First-principles data

r2SCAN run on Tm(SeO3)F (space group P21/c), at 300 K finished: 50% thermal conductivity accumulation frequency = 50 cm^-1, 90% thermal conductivity accumulation frequency = 158 cm^-1